First-principles data

With DFT-r2SCAN, we obtain for Si-site Ga in zinc blende carborundum (charge state -1) a displacement of Ga from the lattice site of 0.00 Å.